Relaxed structures from a DFT study of Ge on Y's site next to Si on Y's site in Y2O3 (Ia-3)

They can include metastable forms, forms that only their symmetry keeps from distorting, and reference structures, such as a clean host or a free molecule. Many lattices were held, and may come from another functional. Learned potentials proposed many of the starting structures, and made any amorphous part.

A supercell with the defect (1 Ge, 48 O, 1 Si and 30 Y atoms), relaxed in r2SCAN:
80
Lattice="0 10.6089 0 0 0 -10.6089 -10.6089 0 0" pbc="T T T"
Y -10.601 5.264 -10.606
Y -5.293 5.32 -10.606
Y -8.001 8.265 -10.597
Ge -10.429 10.318 -10.418
O -6.835 1.363 -9.566
O -3.844 3.934 -9.58
O -1.356 9.311 -9.607
O -9.087 6.652 -9.536
O -9.525 3.768 -9.253
O -6.363 9.09 -9.289
O -6.688 4.234 -9.151
O -4.229 6.814 -9.233
O -4.005 0.979 -9.144
O -1.367 6.363 -9.112
O -1.344 1.784 -9.018
O -9.217 9.488 -9.039
Y -5.291 2.643 -8.313
Y -10.598 7.925 -8.249
Y -7.618 0.009 -7.957
Y -2.28 0.075 -7.975
Y -8.269 5.289 -7.962
Y -2.971 5.276 -7.964
Y -0.017 2.686 -7.599
Y -5.278 7.956 -7.635
O -9.235 1.027 -6.845
O -6.669 6.367 -6.767
O -3.92 9.566 -6.822
O -6.343 1.488 -6.669
O -4.237 3.791 -6.68
O -1.356 4.317 -6.723
O -1.014 9.143 -6.678
O -9.512 6.85 -6.615
O -9.082 3.983 -6.354
O -3.789 6.673 -6.355
O -6.815 9.232 -6.355
O -1.505 1.363 -6.247
Y -5.28 10.587 -5.351
Y -10.602 0.099 -5.255
Y -8.01 2.336 -5.337
Y -5.274 5.28 -5.308
Y -7.877 7.631 -5.271
Y -2.603 8.303 -5.31
Y -2.627 3.01 -5.248
Y -10.585 5.341 -5.238
O -3.903 1.391 -4.27
O -9.771 1.793 -4.221
O -6.81 3.896 -4.25
O -1.452 6.731 -4.22
O -4.254 9.096 -3.959
O -1.05 3.883 -3.873
O -6.313 6.764 -3.935
O -6.802 0.85 -3.76
O -3.947 4.251 -3.771
O -1.328 9.573 -3.804
O -9.196 6.513 -3.745
O -8.776 9.631 -3.686
Y -5.342 2.653 -2.985
Y -10.592 8.061 -2.851
Si -7.845 0.043 -2.714
Y -3.013 0.032 -2.664
Y -7.617 5.304 -2.641
Y -2.288 5.318 -2.626
Y -10.57 2.562 -2.371
Y -5.295 7.951 -2.343
O -8.494 1.219 -1.761
O -1.517 1.225 -1.701
O -6.876 9.678 -1.726
O -9.213 4.205 -1.496
O -3.93 6.392 -1.49
O -4.362 1.474 -1.399
O -6.337 3.856 -1.376
O -1.056 6.797 -1.368
O -6.801 6.731 -1.072
O -3.876 9.238 -1.051
O -1.482 3.97 -1.017
O -9.837 8.975 -0.992
Y -7.931 2.924 -0.067
Y -5.336 0.031 -0.012
Y -2.628 2.314 -0.048
Y -2.626 7.651 -0.008

A supercell with the defect (1 Ge, 48 O, 1 Si and 30 Y atoms), relaxed in HSE06:
80
Lattice="0 10.6089 0 0 0 -10.6089 -10.6089 0 0" pbc="T T T"
Y -10.598 5.265 -10.607
Y -5.29 5.32 -10.605
Y -7.995 8.258 -10.587
Ge -10.43 10.286 -10.422
O -6.835 1.366 -9.561
O -3.848 3.937 -9.576
O -1.358 9.291 -9.593
O -9.084 6.649 -9.53
O -9.525 3.771 -9.254
O -6.362 9.097 -9.283
O -6.686 4.234 -9.154
O -4.229 6.812 -9.231
O -4.003 0.988 -9.146
O -1.367 6.359 -9.111
O -1.345 1.785 -9.017
O -9.217 9.482 -9.039
Y -5.291 2.643 -8.312
Y -10.6 7.922 -8.246
Y -7.618 0.01 -7.954
Y -2.28 0.077 -7.975
Y -8.271 5.284 -7.963
Y -2.974 5.277 -7.962
Y -0.019 2.685 -7.601
Y -5.274 7.956 -7.63
O -9.236 1.027 -6.841
O -6.667 6.363 -6.765
O -3.922 9.566 -6.818
O -6.348 1.483 -6.668
O -4.238 3.793 -6.678
O -1.359 4.309 -6.72
O -1.017 9.144 -6.675
O -9.512 6.844 -6.619
O -9.082 3.981 -6.359
O -3.791 6.674 -6.355
O -6.812 9.226 -6.356
O -1.509 1.364 -6.254
Y -0.004 0.112 -5.254
Y -8.016 2.335 -5.336
Y -5.271 5.279 -5.305
Y -7.87 7.614 -5.28
Y -2.601 8.307 -5.307
Y -5.284 10.583 -5.348
Y -2.628 3.013 -5.248
Y -10.588 5.341 -5.243
O -3.911 1.39 -4.268
O -9.784 1.808 -4.23
O -6.805 3.894 -4.247
O -1.446 6.733 -4.224
O -4.251 9.096 -3.956
O -1.055 3.898 -3.876
O -6.316 6.759 -3.934
O -6.804 0.849 -3.759
O -3.944 4.25 -3.774
O -9.193 6.512 -3.752
O -1.329 9.571 -3.801
O -8.779 9.637 -3.681
Y -5.339 2.655 -2.985
Y -10.592 8.056 -2.854
Si -7.845 0.042 -2.711
Y -3.019 0.038 -2.661
Y -7.612 5.305 -2.641
Y -2.283 5.322 -2.627
Y -10.575 2.574 -2.38
Y -5.292 7.951 -2.341
O -8.495 1.219 -1.764
O -1.535 1.256 -1.722
O -6.877 9.677 -1.726
O -9.209 4.207 -1.493
O -3.929 6.392 -1.488
O -4.363 1.475 -1.395
O -6.337 3.863 -1.377
O -1.06 6.797 -1.371
O -6.793 6.732 -1.071
O -1.476 3.979 -1.017
O -9.831 8.947 -0.985
O -3.88 9.238 -1.048
Y -7.923 2.935 -0.066
Y -5.332 0.037 -0.006
Y -2.621 2.321 -0.048
Y -2.628 7.641 -0.007

A supercell with the defect (1 Ge, 48 O, 1 Si and 30 Y atoms), relaxed in PBEsol:
80
Lattice="0 10.6089 0 0 0 -10.6089 -10.6089 0 0" pbc="T T T"
Y -5.291 5.321 -10.606
Y -7.999 8.264 -10.585
Ge -10.45 10.302 -10.44
O -6.826 1.371 -9.558
O -3.844 3.935 -9.575
O -1.384 9.281 -9.584
O -9.093 6.652 -9.529
O -9.523 3.777 -9.253
O -6.357 9.104 -9.281
O -6.689 4.234 -9.157
O -4.231 6.807 -9.23
O -3.997 0.994 -9.145
O -1.37 6.358 -9.12
O -1.314 1.746 -9.038
O -9.21 9.482 -9.032
Y -5.291 2.645 -8.314
Y -10.602 7.927 -8.253
Y -7.61 0.009 -7.953
Y -2.276 0.068 -7.974
Y -8.278 5.288 -7.963
Y -2.979 5.282 -7.964
Y -0.018 2.683 -7.599
Y -5.275 7.96 -7.627
O -9.231 1.032 -6.836
O -6.671 6.368 -6.763
O -3.921 9.569 -6.809
O -6.344 1.483 -6.666
O -4.237 3.801 -6.681
O -1.362 4.307 -6.727
O -1.018 9.148 -6.675
O -9.512 6.836 -6.623
O -9.091 3.979 -6.359
O -3.797 6.679 -6.356
O -6.804 9.227 -6.355
O -1.497 1.371 -6.26
Y -10.608 0.11 -5.255
Y -8.012 2.338 -5.336
Y -2.629 3.016 -5.254
Y -5.273 5.284 -5.306
Y -7.873 7.614 -5.285
Y -2.602 8.312 -5.305
Y -5.282 10.586 -5.344
Y -10.589 5.34 -5.246
O -3.902 1.392 -4.267
O -9.768 1.796 -4.216
O -6.799 3.899 -4.246
O -1.449 6.728 -4.222
O -4.249 9.104 -3.952
O -1.055 3.886 -3.88
O -6.318 6.763 -3.934
O -6.804 0.868 -3.755
O -3.943 4.251 -3.781
O -9.195 6.505 -3.761
O -1.33 9.571 -3.808
O -8.792 9.631 -3.684
Y -5.334 2.658 -2.988
Y -10.591 8.05 -2.865
Si -7.858 0.048 -2.703
Y -3.015 0.037 -2.658
Y -7.61 5.308 -2.642
Y -2.283 5.32 -2.629
Y -10.574 2.577 -2.373
Y -5.294 7.954 -2.337
O -8.518 1.226 -1.734
O -1.507 1.227 -1.69
O -6.873 9.679 -1.711
O -9.207 4.207 -1.49
O -3.931 6.393 -1.488
O -4.348 1.475 -1.398
O -6.336 3.862 -1.379
O -1.064 6.792 -1.374
O -6.791 6.731 -1.071
O -3.88 9.239 -1.052
O -1.473 3.97 -1.024
O -9.825 8.935 -0.999
Y -7.92 2.943 -0.062
Y -5.328 0.039 -0.006
Y -2.618 2.313 -0.044
Y -10.599 5.269 0
Y -2.631 7.637 -0.008

A supercell with the defect (1 Ge, 48 O, 1 Si and 30 Y atoms), relaxed in RPBE:
80
Lattice="0 10.6089 0 0 0 -10.6089 -10.6089 0 0" pbc="T T T"
Y -10.602 5.263 -10.607
Y -5.295 5.323 -10.605
Y -8.008 8.275 -10.595
Ge -10.447 10.37 -10.451
O -6.842 1.362 -9.57
O -3.834 3.938 -9.584
O -1.394 9.31 -9.604
O -9.085 6.649 -9.546
O -9.53 3.757 -9.259
O -6.349 9.088 -9.293
O -4.233 6.821 -9.235
O -4.006 0.982 -9.133
O -6.689 4.24 -9.143
O -1.365 6.356 -9.109
O -1.308 1.758 -9.04
O -9.207 9.493 -9.022
Y -5.292 2.647 -8.31
Y -10.6 7.938 -8.258
Y -7.613 0.008 -7.955
Y -2.28 0.068 -7.975
Y -8.271 5.296 -7.963
Y -2.971 5.281 -7.965
Y -0.012 2.681 -7.601
Y -5.279 7.959 -7.635
O -9.232 1.024 -6.849
O -6.671 6.368 -6.775
O -3.923 9.572 -6.824
O -6.333 1.5 -6.661
O -4.242 3.787 -6.678
O -1.352 4.317 -6.736
O -1.01 9.136 -6.674
O -9.522 6.863 -6.612
O -9.074 3.989 -6.352
O -3.785 6.673 -6.35
O -6.817 9.238 -6.346
O -1.506 1.36 -6.248
Y -10.595 0.094 -5.258
Y -8.006 2.34 -5.336
Y -2.626 3.01 -5.254
Y -5.277 5.285 -5.309
Y -7.884 7.639 -5.27
Y -2.602 8.302 -5.31
Y -5.273 10.588 -5.348
Y -10.586 5.342 -5.241
O -3.883 1.387 -4.268
O -6.811 3.903 -4.25
O -9.768 1.792 -4.218
O -1.462 6.723 -4.226
O -4.251 9.091 -3.956
O -1.049 3.872 -3.877
O -6.315 6.775 -3.938
O -6.797 0.865 -3.751
O -3.949 4.257 -3.768
O -1.323 9.577 -3.799
O -9.201 6.505 -3.74
O -8.773 9.62 -3.713
Y -5.333 2.657 -2.984
Y -10.593 8.057 -2.854
Si -7.855 0.039 -2.712
Y -3.001 0.029 -2.656
Y -7.619 5.306 -2.64
Y -2.289 5.317 -2.628
Y -10.569 2.558 -2.369
Y -5.295 7.951 -2.341
O -8.524 1.206 -1.734
O -1.474 1.178 -1.659
O -6.871 9.672 -1.723
O -9.217 4.204 -1.504
O -3.934 6.387 -1.498
O -4.346 1.485 -1.395
O -6.333 3.846 -1.371
O -1.053 6.799 -1.368
O -6.808 6.728 -1.066
O -1.486 3.963 -1.018
O -9.832 8.984 -1.014
O -3.868 9.242 -1.047
Y -7.933 2.926 -0.063
Y -5.33 0.034 -0.009
Y -2.621 2.311 -0.043
Y -2.627 7.652 -0.006
